Simulation summary

MACE-MPA-0 (machine-learned potential) predicts that trigonal C6Ge3HfTa2 (P3m1) has a volume of 13 Å³/atom. SevenNet-0+D3(BJ) (machine-learned potential) gives Be2CuScTe4 (C2) (remark: doubtful: it relaxed to a cell whose proportions differ from the given one's by over 8%) a volume of 25 Å³/atom.